Computed values

Formula & Symmetry & System & Functional & Remark & Result \\
\hline
tetragonal germanium(IV) oxide & - & Cu dopant on a Ge site, charge 0, spin 3/2, about Cs symmetry & HSE06 & - & net spin on all the Cu atoms 1.13 electrons; net spin on all the Ge atoms -0.01 electrons; net spin on all the O atoms 1.89 electrons \\
quartz (silicon(IV) oxide) & P3$_2$21, #154 & Cu-Ga pair (Cu$_\text{i}$–Ga$_\text{Si}$), charge -1, spin 1/2, about C1 symmetry & HSE06 & this charge is never the stable one & net spin on all the Cu atoms 0.35 electrons; net spin on all the Ga atoms 0.00 electrons; net spin on all the O atoms 0.43 electrons; net spin on all the Si atoms 0.22 electrons \\